First-principles data

CeZnIn (P6$_{3}$/mmc) by SevenNet-l3i5 (machine-learned potential) -> E$_{form}$ -0.36 eV atom⁻¹
CrPt7 (Fm-3m) by LDA (remark: doubtful) -> spin polarization near the Fermi level 30.46 %